First-principles data

## TiAuIn [F-43m]
PET-OMAD-S+D3(BJ) (machine-learned potential) results
G_VRH: 52.22 GPa
modulus of elasticity (Hill average): 137.8 GPa
C11: 178.1 GPa
C12: 101.0 GPa
C44: 63.98 GPa
isotropic Poisson ratio (VRH): 0.319

## Sr₂ZnSi₃ [Cm]
HSE03 results
calculated bandgap energy: 0.0 eV

## Cu₂MoBr₆ [R-3], (0001) plane strained biaxially by +2.4%
HSE06+D3(BJ) results
volume: 25 Å^3/atom

## Sr₂AuAs [Fm-3m]
HSE06 hybrid DFT results
remark: doubtful: it includes the strain energy of another functional's geometry
formation energy from the elements: -1.0 eV atom⁻¹

## InGa3P2Sb2 [Amm2]
sX-LDA results
calculated bandgap energy: 0.0 eV

## LiCo2P2 [I4/mmm]
DFT-LDA results
volume: 12 Å^3/atom

## SrCdBiF [P4/nmm], +1% uniaxial strain along [110]
DSH results
calculated Eg^dir: 1.070 eV

## Ni₄InGe₃ [Im-3m]
DFT (PBEsol) results
bulk modulus B0: 146 GPa

## Lu10CuAu [I4/mmm], -1.2% uniaxial strain along [001]
SOGGA results
volume: 25 Å^3/atom

## cubic BaOsO₃, at 8 GPa
CHGNet 0.3.0 (machine-learned potential) results
lowest zone-centre optic mode frequency (negative when imaginary): 96.13 cm^-1

## Hf₈CuRuRh₂ [I4/mmm]
r2SCAN+SOC results
N(E) within ~0.4 eV of EF: 0.705 states/eV per atom

## Zr₂Bi [I4/mmm]
PET-MAD-S 1.6 (machine-learned potential) results
remark: without LO-TO splitting
highest phonon wavenumber at q = 0 (without LO–TO splitting): 226 cm^-1

## CaIn₂Se₄ [I422]
r2SCAN+D3(BJ) results
remark: without LO-TO splitting
highest phonon wavenumber at q = 0 (without LO–TO splitting): 252 cm^-1

## La₂NiGa₃ [Pmm2]
DFT (PBEsol) results
N(E) within ~0.2 eV of EF: 0.815 states/eV per atom
G_VRH: 31.66 GPa
modulus of elasticity (Hill average): 83.17 GPa
direction-averaged ωp: 3.257 eV
bulk resistivity × MFP, directional mean: 16.17 10⁻¹⁶ Ω m²
isotropic Poisson ratio (VRH): 0.313

## c-trizirconium tetranitride [I-43d], (001) plane strained biaxially by -2%
HSE06 hybrid DFT results
remark: without LO-TO splitting
highest phonon wavenumber at q = 0 (without LO–TO splitting): 707 cm^-1

## MgRuO₄F [C2/m]
DFT (PBEsol) results
volume: 15 Å^3/atom

## ZnAlBO₄ [I-4], (001) plane strained biaxially by -1.6%
DD-r2SCANH results
calculated Eg^dir: 8.466 eV

## LaIr₃Ge₂ [P6/mmm]
DFT (PBEsol) results
N(E) within ~0.2 eV of EF: 0.329 states/eV per atom
direction-averaged ωp: 4.977 eV
in-plane Drude plasma frequency: 2.700 eV
unscreened plasma frequency along c: 7.728 eV
bulk resistivity × MFP, directional mean: 15.90 10⁻¹⁶ Ω m²
product of resistivity and electron mean free path in the ab plane: 42.11 10⁻¹⁶ Ω m²

## 3R-tungsten disulphide [R3m], (0001) plane strained biaxially by -2.4%
rev-vdW-DF2 results
cell parameter a: 3.098 Å
unit-cell edge length c: 18.80 Å
ρ: 7.905 g/cm3
mean nearest-neighbour distance: 2.403 Å
minimum distance from W to its nearest neighbors: 2.402 Å
longest W–neighbour distance in the first coordination sphere: 2.403 Å
expt.: unstrained WS2 (3R, R3m): a = 3.162, c = 18.5 Å, density = 7.73 g/cm³

## Mg₂PbSnS₄ [P2/m]
PET-MAD-S 1.6 (machine-learned potential) results
remark: without LO-TO splitting
highest phonon wavenumber at q = 0 (without LO–TO splitting): 273 cm^-1

## Al₂SbAs [P-4m2], SL with (m, n) = (2, 2)
PET-OMat-S (machine-learned potential) results
average lattice thermal conductivity at 300 K: 26.05 W/mK
phonon thermal conductivity perpendicular to the c-axis at 300 K: 29.14 W/mK
c-axis component of the lattice thermal conductivity tensor at 300 K: 19.89 W/mK
average κL at 300 K (isotopically pure): 26.36 W/mK

## NbRh₅ [Cmmm], (001) plane strained biaxially by -2.4%
r2SCAN meta-GGA results
lowest zone-centre optic mode frequency (negative when imaginary): 143.3 cm^-1

## KAlF2Cl2 [P4/mmm]
PET-OMat-S (machine-learned potential) results
G_VRH: 31.75 GPa
modulus of elasticity (Hill average): 78.94 GPa
C11: 126.3 GPa
C12: 17.34 GPa
C13: 24.90 GPa
C33: 81.28 GPa

## Sr₂CN₂I₂ [C2/m]
r2SCAN meta-GGA results
lowest zone-centre optic mode frequency (negative when imaginary): 48.97 cm^-1
average lattice thermal conductivity at 300 K: 1.586 W/mK
average κL at 300 K (isotopically pure): 1.586 W/mK

## Ca2Co3Au [R-3m]
AM05 results
formation energy from the elements: 0.0 eV atom⁻¹

## Cu₂CdHfSe₂Te₂ [Fmm2], (001) plane strained biaxially by +0.5%
DFT-LDA results
calculated bandgap energy: 0.7 eV

## LaScIn₄ [P6/mmm]
HSE12+SOC results
remark: doubtful
N(E) within ~0.2 eV of EF: 0.330 states/eV per atom

## Ti₃Pt [Pm-3n], (111) plane strained biaxially by +1%
DFT (PBEsol) results
N(E) within ~0.2 eV of EF: 1.225 states/eV per atom
E_strained − E_unstrained: 2.035 meV/atom
avg. in-plane stress (+ = tension): 2.166 GPa

## beta-BaHfP₂O₈
DFT-LDA results
formation energy from the elements: -3.1 eV atom⁻¹

## Pt4Si3Ge [Pm]
PET-OMAD-S (machine-learned potential) results
bulk modulus B0: 180 GPa

## MgYPdSi₂ [F222]
r2SCAN meta-GGA results
N(E) within ~0.4 eV of EF: 0.224 states/eV per atom
highest Γ-point phonon frequency of the simulation cell: 479.2 cm^-1

## NiCuAg₃ [Cm], at 8 GPa
AM05 results
volume: 14 Å^3/atom